monoclinic hafnia, point defect Rh_i, net magnetization 0 μB (q = +3), 1 μB (q = +2)
functional: HSE
transition level ε(3+/2+) measured from the VBM: 1.35 eV
transition level ε(3+/2+) measured down from the CBM: 4.37 eV